We ran r²SCAN+rVV10 on the etch step (*Ge)(*GeF)2GeF + H2O(g) → (*Ge)(*GeF)GeF(OH) + *GeHF (H2O breaking the Ge-Ge chain bond) on Ge(110) with a monolayer of F (one on each outermost Ge atom) (simulation box with 1.36 nm² in-plane area) and found that its length of the new Ge-O bond in the product is 1.77 Å and its length of the new Ge-H bond in the product is 1.52 Å.